DFT results

Within LAK on r2SCAN geometries, an H atom (neighbours Zn at 1.61 Å (which has 3 O), Ga at 1.90 Å (5 O); nearest O at 2.55 and 2.55 Å) at an O vacancy holding one H (charge -1; as H on metal; the missing O was bonded to 1 In, 1 Ga and 1 Zn; nearest metals In at 1.6 Å, Ga at 1.7 Å, Zn at 2.5 Å, Zn at 2.7 Å and Ga at 3.7 Å) in InGaZnO4 in the amorphous state (remark: such values missed their lab check, which had only other elements; a learned potential made the glass; metals trap two of the electrons, and in HSE06 such forms are almost never as stable as charge +1) is found to have a ²H quadrupole coupling C_Q (eQV_zz/h) of 0.063 MHz and an EFG tensor asymmetry of 0.32.